Computed values

ZrSe [No. 129]
functional: DFT-PBEsol
cell volume per atom: 19.7 Å3/atom

CdSn4Te5 [No. 87]
functional: PET-OMAD-S (machine-learned potential)
cell volume per atom: 30.1 Å3/atom